[r²SCAN+rVV10] a-SiO2 slab with 4.1 surface OH per nm², reaction CH3O3S* + H2 → MeSO3H + H* at a full inhibitor layer of methanesulfonic acid (bound by MeSO3H + OH* → CH3SO3* + H2O; 3.4 per nm²), 1.45 nm² surface unit cell (remark: one patch of a glass that a learned potential made; the slab has a lower form): atoms-in-molecules (AIM) charge of the reacting Si atom at the transition state = 3.30 e